Relaxed structures from a DFT study of Ti on Al's site at the threading mixed (a+c) dislocation in AlN (P63mc)

They can include metastable forms and reference structures, such as a clean host or a free molecule. Learned potentials proposed many of the starting structures, and made any amorphous part.

The defect in the dipole's cell (Al335N336Ti, charge +1), relaxed in r2SCAN:
672
Lattice="18.421 -18.8895 1.8583 18.7425 18.8895 -2.6399 0 0 9.9566" pbc="T T T"
N 22.893 11.656 -1.55
N 16.702 11.751 -1.462
Al 27.482 7.237 -1.415
N 19.832 11.697 -1.424
Al 25.935 9.856 -1.275
N 21.568 14.375 -1.279
N 15.348 14.519 -1.334
Al 13.491 9.937 -1.15
N 18.498 14.414 -1.238
Al 24.431 7.209 -1.085
Al 26.064 4.58 -1.048
Al 15.109 7.202 -1
Al 22.874 9.872 -1.004
Al 24.462 12.521 -1.024
N 20.399 17.099 -0.967
Al 18.258 7.213 -0.886
Al 21.366 7.201 -0.913
Al 16.654 9.919 -0.939
Al 19.788 9.892 -0.891
Al 15.138 12.654 -0.917
N 17.323 17.162 -0.941
Al 27.895 2.029 -0.765
Al 16.834 4.514 -0.8
Al 19.956 4.518 -0.771
Al 23.033 4.52 -0.844
Al 18.309 12.595 -0.785
Al 21.411 12.568 -0.822
Al 24.844 1.852 -0.674
Al 34.501 0.995 -0.63
Al 31.411 1.237 -0.647
Al 18.679 1.819 -0.58
Al 21.766 1.82 -0.604
Al 17.042 15.343 -0.568
Al 20.097 15.286 -0.566
Al 29.566 -0.49 -0.499
Al 23.574 -0.875 -0.384
Al 26.638 -0.795 -0.385
N 31.868 4.674 -0.312
Al 18.93 18.019 -0.257
Al 25.398 -3.56 -0.11
Al 9.443 0.451 -0.072
Al 33.412 3.708 -0.09
Al 28.51 -3.445 0.048
N 7.098 4.414 -0.014
Al 6.556 0.778 0.056
Al 3.502 0.869 0.067
Al 13.178 -3.684 0.23
N 28.97 4.651 0.32
N 8.836 7.101 0.301
Al 5.433 3.538 0.39
Al 30.3 -6.177 0.515
N 10.376 4.271 0.478
N 27.432 7.253 0.465
N 10.405 9.919 0.454
N 8.717 -4.669 0.627
Al 8.623 3.431 0.602
N 25.893 9.883 0.609
Al 11.766 -6.374 0.702
Al 30.541 3.902 0.72
Al 7.195 6.206 0.7
N 11.966 7.12 0.652
N 7.17 -7.277 0.786
N 26.049 4.559 0.832
N 24.41 7.211 0.802
N 13.519 9.955 0.766
Al 29.01 6.41 0.879
N 15.125 7.197 0.913
N 22.848 9.889 0.888
N 24.41 12.561 0.864
Al 10.254 -9.021 0.97
Al 10.272 -3.877 0.992
N 32.686 -1.521 0.956
N 13.679 4.413 0.962
N 23.044 4.506 1.048
Al 10.362 6.122 1.041
N 18.267 7.21 1.018
N 21.363 7.2 0.982
Al 27.468 9.01 1.035
N 16.663 9.927 0.968
N 19.778 9.905 1.008
N 15.163 12.683 0.991
N 27.948 1.956 1.118
N 16.854 4.496 1.108
N 19.974 4.505 1.129
N 18.289 12.623 1.117
N 21.373 12.598 1.074
Al 8.743 -6.417 1.197
N 5.824 -4.577 1.163
N 31.447 1.373 1.248
N 24.877 1.821 1.226
Al 11.936 8.97 1.194
N 34.52 1.058 1.277
N 12.504 1.611 1.327
N 15.608 1.762 1.312
N 18.703 1.8 1.322
N 21.793 1.801 1.297
Al 25.977 6.348 1.304
N 20.028 15.322 1.332
N 16.934 15.36 1.328
Al 32.586 -3.266 1.352
N 29.563 -0.522 1.369
Al 27.614 3.746 1.386
Al 13.556 6.256 1.417
Al 24.407 8.985 1.367
Al 13.523 11.784 1.357
N 7.797 -1.97 1.496
N 20.523 -0.908 1.53
N 23.605 -0.9 1.516
N 26.671 -0.838 1.507
Al 12.163 3.437 1.539
Al 22.926 6.305 1.542
Al 15.077 9.021 1.462
Al 22.912 11.651 1.539
N 4.731 -1.836 1.606
N 11.322 -1.333 1.63
N 14.353 -0.996 1.632
N 17.439 -0.92 1.566
Al 34.32 -0.749 1.648
Al 24.612 3.632 1.64
Al 16.714 6.313 1.597
Al 19.838 6.31 1.634
Al 18.223 9.01 1.584
Al 21.333 8.988 1.553
Al 16.702 11.718 1.605
N 18.868 18.054 1.639
N 22.325 -14.388 1.713
N 19.208 -14.338 1.73
Al 7.386 -3.751 1.725
N 22.338 -3.617 1.731
Al 15.322 3.581 1.716
Al 19.835 11.683 1.655
N 19.24 -3.615 1.751
N 25.469 -3.588 1.797
Al 31.316 -0.483 1.789
N 9.416 0.483 1.79
Al 18.45 3.612 1.774
Al 21.548 3.61 1.751
N 33.386 3.788 1.781
Al 15.327 14.432 1.773
Al 18.471 14.387 1.845
Al 21.554 14.354 1.807
N 16.15 -14.273 1.888
N 20.932 -11.686 1.872
N 24.08 -11.736 1.929
N 22.547 -9.02 1.932
N 20.936 -6.317 1.872
N 24.061 -6.32 1.909
N 16.172 -3.636 1.86
N 6.564 0.818 1.945
Al 23.374 0.919 1.937
Al 26.482 1 1.879
Al 29.598 1.428 1.932
Al 18.849 -17.974 1.956
N 17.833 -11.646 1.971
N 19.428 -8.993 1.956
N 17.84 -6.31 1.957
Al 4.403 -3.645 1.982
N 28.678 -3.471 1.958
Al 14.129 0.832 2.008
N 3.518 0.897 1.965
Al 17.198 0.896 1.989
Al 20.282 0.906 1.973
Al 33.049 2.011 2.048
N 16.34 -8.982 2.126
N 25.693 -9.026 2.052
N 27.213 -6.258 2.08
N 13.152 -3.761 2.096
Al 17.309 17.128 2.138
Al 20.378 17.074 2.112
Al 20.735 -15.294 2.217
N 14.765 -11.61 2.242
N 14.776 -6.343 2.18
Al 19.015 -1.803 2.206
Al 22.098 -1.799 2.181
Al 25.19 -1.758 2.194
Al 28.3 -1.622 2.19
Al 11.175 0.52 2.175
Al 17.666 -15.252 2.3
Al 15.947 -1.826 2.28
Al 9.491 -1.492 2.333
Al 6.351 -1.018 2.279
Al 3.255 -0.923 2.341
N 5.455 3.573 2.297
Al 22.473 -12.616 2.424
N 13.265 -8.975 2.443
N 30.406 -6.11 2.446
Al 17.737 -4.507 2.449
Al 20.808 -4.507 2.374
Al 23.923 -4.497 2.396
Al 12.901 -1.97 2.392
Al 19.373 -12.578 2.451
Al 20.98 -9.902 2.51
Al 19.401 -7.2 2.521
Al 22.501 -7.212 2.49
Al 27.107 -4.411 2.527
N 8.64 3.439 2.494
N 30.408 3.695 2.487
Al 16.317 -12.534 2.64
Al 17.898 -9.878 2.616
Al 24.101 -9.931 2.553
Al 25.638 -7.196 2.592
N 11.713 -6.344 2.581
Al 14.717 -4.553 2.649
N 7.223 6.225 2.609
N 11.723 -11.599 2.661
Al 27.24 -9.95 2.747
Al 16.342 -7.204 2.688
Al 8.198 1.593 2.65
Al 5.118 1.744 2.659
Al 2.04 1.806 2.666
Al 28.785 -7.121 2.846
N 10.144 -3.66 2.763
Al 31.954 4.606 2.803
N 28.955 6.362 2.759
Al 14.837 -9.855 2.874
N 10.203 -8.997 2.851
N 27.421 8.981 2.918
Al 13.294 -12.48 3.031
Al 13.294 -7.209 3.004
Al 7.101 4.374 3.048
N 10.418 6.125 2.963
N 8.687 -6.363 3.076
Al 11.703 -4.555 3.096
Al 30.431 -4.294 3.075
N 32.23 -3.417 3.109
N 11.973 8.962 3.11
N 25.927 6.311 3.19
Al 11.786 -9.853 3.259
N 27.521 3.667 3.253
N 13.584 6.244 3.327
N 24.369 8.967 3.256
N 13.546 11.796 3.277
Al 10.262 -7.249 3.444
N 12.142 3.45 3.431
Al 29.081 4.622 3.435
N 22.887 6.28 3.436
Al 8.804 7.082 3.36
N 15.093 9.023 3.373
N 21.312 8.983 3.449
N 22.893 11.657 3.429
N 34.251 -0.752 3.532
N 24.551 3.59 3.531
N 16.709 6.302 3.502
N 19.814 6.295 3.534
N 18.219 9.013 3.488
Al 10.371 9.897 3.51
N 16.708 11.744 3.515
N 7.283 -3.665 3.591
N 15.3 3.562 3.622
N 21.502 3.579 3.65
Al 10.417 4.292 3.561
Al 27.482 7.238 3.563
N 19.831 11.698 3.554
Al 8.837 -4.626 3.745
N 31.304 -0.532 3.656
N 18.417 3.588 3.678
Al 11.946 7.12 3.712
Al 25.935 9.856 3.703
N 18.481 14.419 3.746
N 21.562 14.377 3.7
N 15.34 14.497 3.666
N 23.328 0.88 3.838
N 26.435 0.951 3.782
N 29.549 1.33 3.823
Al 13.496 9.937 3.826
N 18.863 -17.944 3.858
Al 7.219 -7.258 3.883
N 4.328 -3.598 3.873
N 14.102 0.798 3.903
N 17.163 0.863 3.888
N 20.24 0.872 3.874
N 33.032 2.049 3.929
Al 26.064 4.58 3.93
Al 24.431 7.209 3.894
Al 32.664 -1.61 4.041
Al 13.655 4.451 4.023
Al 15.11 7.201 3.978
Al 16.657 9.915 4.04
Al 22.874 9.872 3.975
Al 24.462 12.522 3.955
N 20.395 17.099 4.013
N 17.314 17.155 4.038
N 20.75 -15.267 4.12
N 18.976 -1.837 4.105
N 22.062 -1.833 4.082
N 25.16 -1.798 4.094
N 28.257 -1.69 4.09
N 11.156 0.552 4.051
Al 23.034 4.52 4.134
Al 18.259 7.212 4.093
Al 21.366 7.201 4.065
Al 19.788 9.893 4.087
Al 15.146 12.641 4.068
N 17.671 -15.218 4.195
N 15.906 -1.865 4.175
N 9.431 -1.384 4.235
N 6.288 -0.963 4.182
N 3.193 -0.878 4.24
Al 27.894 2.031 4.216
Al 16.834 4.514 4.179
Al 19.957 4.517 4.207
Al 18.308 12.596 4.193
Al 21.41 12.569 4.157
N 19.372 -12.558 4.348
N 22.485 -12.594 4.327
Al 5.838 -4.599 4.262
N 17.695 -4.536 4.343
N 20.779 -4.53 4.273
N 23.907 -4.521 4.3
N 12.881 -2.025 4.27
Al 31.413 1.246 4.338
Al 24.845 1.851 4.303
N 20.975 -9.894 4.409
N 19.377 -7.209 4.417
N 22.494 -7.219 4.394
N 27.095 -4.445 4.443
Al 34.506 1.001 4.358
Al 12.504 1.674 4.398
Al 15.591 1.791 4.386
Al 18.68 1.818 4.398
Al 21.767 1.819 4.374
Al 16.992 15.337 4.41
Al 20.085 15.286 4.412
N 16.299 -12.511 4.526
N 17.876 -9.872 4.508
N 24.113 -9.925 4.46
N 25.652 -7.207 4.505
N 14.656 -4.589 4.532
Al 29.573 -0.487 4.477
N 8.145 1.658 4.541
Al 17.39 -17.022 4.587
N 16.299 -7.218 4.577
Al 7.745 -2.045 4.596
Al 17.421 -0.896 4.643
Al 20.5 -0.89 4.607
Al 23.579 -0.877 4.594
Al 26.65 -0.799 4.585
N 1.991 1.845 4.565
N 5.074 1.79 4.558
N 27.269 -9.958 4.662
Al 4.703 -1.868 4.685
Al 11.293 -1.213 4.726
Al 14.34 -0.955 4.708
N 31.869 4.679 4.668
Al 18.919 18.015 4.72
Al 19.25 -14.366 4.813
Al 22.348 -14.415 4.787
N 14.797 -9.863 4.76
N 28.822 -7.145 4.763
Al 19.225 -3.597 4.83
Al 22.313 -3.599 4.803
N 13.246 -12.505 4.91
N 13.237 -7.237 4.888
Al 20.926 -6.305 4.95
Al 16.171 -3.61 4.945
Al 25.431 -3.562 4.855
Al 9.443 0.451 4.906
Al 33.412 3.712 4.89
Al 16.213 -14.304 4.981
Al 20.946 -11.697 4.95
Al 24.074 -11.749 4.998
Al 19.438 -8.989 5.037
Al 22.54 -9.017 5.006
Al 17.845 -6.296 5.041
Al 24.038 -6.306 4.982
N 11.618 -4.635 4.965
N 30.331 -4.302 4.97
Al 6.557 0.778 5.034
Al 3.502 0.869 5.046
N 7.097 4.412 4.963
Al 17.869 -11.657 5.058
N 11.738 -9.879 5.14
Al 25.669 -9.03 5.118
Al 27.177 -6.248 5.149
Al 28.596 -3.443 5.062
Al 16.367 -8.978 5.215
Al 13.178 -3.684 5.208
Al 14.82 -11.63 5.335
N 10.203 -7.28 5.323
Al 14.797 -6.322 5.274
N 28.965 4.655 5.297
N 8.833 7.094 5.277
Al 5.433 3.537 5.368
N 27.431 7.255 5.443
N 10.397 9.901 5.425
Al 13.309 -8.985 5.537
Al 30.339 -6.159 5.48
N 10.375 4.269 5.455
N 8.717 -4.668 5.605
Al 8.623 3.43 5.58
N 11.965 7.116 5.63
N 25.893 9.883 5.587
Al 11.765 -6.374 5.681
Al 30.537 3.914 5.695
Al 7.193 6.202 5.678
N 13.52 9.944 5.745
Al 11.783 -11.623 5.759
N 7.17 -7.276 5.764
N 26.049 4.559 5.811
N 24.41 7.211 5.78
N 24.409 12.562 5.842
Al 10.253 -9.02 5.948
N 32.659 -1.577 5.934
N 13.679 4.412 5.94
Al 29.008 6.413 5.858
N 15.126 7.194 5.891
N 16.662 9.927 5.948
N 22.848 9.889 5.867
Al 10.272 -3.877 5.97
N 23.042 4.507 6.026
Al 10.361 6.119 6.019
N 18.267 7.21 5.996
N 21.363 7.201 5.961
Al 27.467 9.011 6.013
N 19.777 9.905 5.986
N 15.154 12.672 5.977
N 5.822 -4.576 6.142
Al 32.315 -3.387 6.121
N 27.947 1.955 6.099
N 16.854 4.496 6.087
N 19.973 4.506 6.107
N 18.287 12.62 6.096
N 21.372 12.598 6.053
Al 8.743 -6.416 6.175
N 31.448 1.351 6.233
N 24.873 1.824 6.203
Al 11.933 8.964 6.172
N 29.554 -0.537 6.348
N 34.513 1.036 6.261
N 12.503 1.61 6.305
N 15.608 1.762 6.29
N 18.702 1.8 6.3
N 21.791 1.802 6.275
Al 25.977 6.348 6.282
Al 24.406 8.985 6.345
Al 13.527 11.763 6.35
N 20.024 15.321 6.31
N 16.923 15.357 6.31
Al 27.614 3.747 6.366
Al 13.556 6.254 6.395
Al 15.078 9.016 6.441
N 17.338 -16.99 6.483
N 7.796 -1.97 6.475
N 17.438 -0.919 6.544
N 20.52 -0.908 6.508
N 23.597 -0.898 6.493
N 26.652 -0.829 6.479
Al 12.162 3.436 6.518
Al 22.925 6.305 6.52
Al 21.332 8.988 6.531
Al 22.912 11.651 6.518
N 4.729 -1.836 6.585
N 11.321 -1.333 6.608
N 14.353 -0.997 6.61
Al 34.287 -0.786 6.618
Al 24.61 3.634 6.618
Al 16.714 6.312 6.576
Al 19.838 6.31 6.612
Al 18.223 9.01 6.563
Al 16.7 11.72 6.586
Al 19.834 11.683 6.633
N 18.864 18.052 6.617
N 22.325 -14.388 6.691
N 19.209 -14.337 6.709
Al 7.385 -3.751 6.703
N 19.238 -3.615 6.729
N 22.33 -3.617 6.707
Al 15.322 3.58 6.694
Al 21.547 3.611 6.729
Al 15.286 14.454 6.698
N 16.171 -3.636 6.838
N 25.444 -3.59 6.762
Al 31.312 -0.51 6.766
N 9.415 0.483 6.768
Al 18.45 3.612 6.753
N 33.386 3.78 6.759
Al 18.463 14.388 6.814
Al 21.552 14.354 6.783
Al 18.851 -17.973 6.937
N 16.152 -14.27 6.866
N 20.931 -11.687 6.85
N 24.079 -11.738 6.907
N 17.834 -11.645 6.949
N 19.427 -8.993 6.934
N 22.546 -9.021 6.91
N 17.839 -6.31 6.935
N 20.934 -6.318 6.85
N 24.057 -6.321 6.888
N 6.564 0.818 6.924
N 3.517 0.897 6.944
Al 23.371 0.92 6.915
Al 26.474 1.006 6.856
Al 29.6 1.421 6.908
N 25.689 -9.031 7.029
Al 4.4 -3.645 6.96
N 28.574 -3.454 6.961
Al 14.129 0.832 6.986
Al 17.197 0.896 6.967
Al 20.281 0.906 6.951
Al 33.047 2 7.022
N 16.34 -8.981 7.105
N 27.205 -6.264 7.062
N 13.151 -3.76 7.074
Al 17.301 17.124 7.107
Al 20.375 17.073 7.088
Al 20.735 -15.294 7.196
N 14.766 -11.609 7.22
N 14.776 -6.343 7.158
Al 19.013 -1.803 7.184
Al 22.092 -1.799 7.159
Al 25.176 -1.758 7.167
Al 28.257 -1.598 7.17
Al 11.175 0.52 7.154
Al 17.667 -15.25 7.28
Al 15.946 -1.826 7.258
Al 9.49 -1.492 7.311
Al 6.349 -1.018 7.258
Al 3.252 -0.923 7.319
N 5.455 3.572 7.275
Al 19.373 -12.578 7.43
Al 22.473 -12.617 7.403
N 13.265 -8.975 7.421
N 30.391 -6.19 7.413
Al 17.735 -4.507 7.428
Al 20.802 -4.507 7.351
Al 23.906 -4.498 7.371
Al 12.901 -1.97 7.37
Al 20.979 -9.903 7.488
Al 24.098 -9.934 7.531
Al 19.4 -7.2 7.499
Al 22.497 -7.214 7.469
Al 27.034 -4.419 7.511
N 8.639 3.438 7.471
N 30.408 3.692 7.46
Al 16.317 -12.533 7.618
N 11.723 -11.598 7.639
Al 17.898 -9.878 7.594
Al 25.628 -7.204 7.57
N 11.713 -6.344 7.559
Al 14.717 -4.553 7.627
Al 8.197 1.592 7.629
Al 5.117 1.743 7.637
Al 2.038 1.804 7.645
N 7.221 6.222 7.587
Al 27.234 -9.961 7.723
Al 16.341 -7.204 7.666
N 10.144 -3.66 7.741
N 28.956 6.36 7.738
N 10.202 -8.997 7.829
Al 28.758 -7.161 7.832
Al 31.955 4.6 7.78
Al 14.838 -9.854 7.853
Ti 30.297 -4.286 7.899
N 10.417 6.124 7.941
N 27.422 8.981 7.896
Al 13.294 -12.477 8.01
Al 13.294 -7.209 7.983
N 32.171 -3.448 7.998
Al 7.101 4.372 8.027
N 8.687 -6.362 8.054
Al 11.703 -4.555 8.075
N 11.969 8.96 8.089
Al 11.786 -9.852 8.237
N 27.522 3.666 8.232
N 25.927 6.311 8.169
N 24.369 8.967 8.234
N 13.584 6.244 8.306
Al 8.802 7.079 8.34
N 13.529 11.805 8.259
Al 10.262 -7.248 8.422
N 12.142 3.45 8.409
Al 29.084 4.62 8.415
N 22.887 6.28 8.414
N 15.09 9.026 8.351
N 21.312 8.983 8.427
N 34.236 -0.766 8.507
N 24.55 3.59 8.509
Al 10.418 4.292 8.54
N 16.709 6.303 8.481
N 19.813 6.295 8.512
N 18.217 9.015 8.466
Al 10.362 9.886 8.495
N 7.282 -3.665 8.569
N 31.296 -0.552 8.64
N 15.3 3.562 8.601
N 21.501 3.58 8.628
Al 8.836 -4.626 8.723
N 18.417 3.589 8.656
Al 11.946 7.119 8.69
N 18.861 -17.947 8.837
N 23.326 0.881 8.817
N 26.432 0.952 8.76
N 29.547 1.323 8.796
Al 7.218 -7.257 8.862
N 4.327 -3.599 8.851
N 14.102 0.798 8.881
N 17.162 0.864 8.866
N 20.239 0.873 8.852
N 33.029 2.044 8.903
Al 32.651 -1.646 8.997
N 11.155 0.552 9.029
Al 13.655 4.451 9.001
N 20.749 -15.269 9.098
N 18.974 -1.837 9.083
N 22.057 -1.832 9.06
N 25.151 -1.798 9.071
N 28.238 -1.681 9.069
N 17.669 -15.224 9.174
Al 5.837 -4.598 9.24
N 12.881 -2.025 9.249
N 15.905 -1.865 9.154
N 9.431 -1.384 9.213
N 6.288 -0.963 9.16
N 3.191 -0.878 9.218
N 19.37 -12.56 9.326
N 22.484 -12.595 9.305
N 17.693 -4.536 9.321
N 20.772 -4.531 9.251
N 23.887 -4.522 9.278
N 20.974 -9.896 9.387
N 24.11 -9.928 9.438
N 19.375 -7.21 9.395
N 22.489 -7.222 9.372
N 27.019 -4.452 9.42
Al 12.504 1.674 9.376
Al 15.591 1.791 9.365
N 16.298 -12.513 9.505
N 17.875 -9.873 9.486
N 25.64 -7.215 9.482
N 14.655 -4.59 9.511
N 8.145 1.658 9.519
N 1.989 1.845 9.543
N 5.073 1.79 9.536
Al 17.383 -17.031 9.563
N 27.263 -9.967 9.64
N 16.298 -7.219 9.555
Al 7.744 -2.044 9.574
Al 17.42 -0.896 9.622
Al 20.497 -0.889 9.586
N 14.797 -9.865 9.739
N 28.795 -7.176 9.744
N 30.083 -4.45 9.681
Al 4.702 -1.868 9.662
Al 11.293 -1.213 9.704
Al 14.339 -0.955 9.686
Al 19.248 -14.369 9.791
Al 22.347 -14.416 9.766
Al 19.222 -3.597 9.809
Al 22.302 -3.599 9.784
N 13.246 -12.509 9.888
Al 20.945 -11.699 9.929
N 13.237 -7.238 9.867
Al 20.924 -6.305 9.928
N 11.618 -4.635 9.943
Al 16.17 -3.61 9.924
Al 16.212 -14.308 9.958
Al 24.072 -11.751 9.977
Al 17.869 -11.658 10.036
Al 19.437 -8.99 10.016
Al 22.538 -9.019 9.984
Al 17.844 -6.297 10.019
Al 24.032 -6.308 9.96
N 11.739 -9.88 10.119
Al 25.665 -9.033 10.097
Al 27.159 -6.252 10.126
Al 16.367 -8.979 10.194
Al 14.82 -11.631 10.314
N 10.203 -7.281 10.302
Al 14.797 -6.323 10.252
Al 13.309 -8.986 10.516
Al 11.783 -11.625 10.738
N 17.335 -16.994 11.459
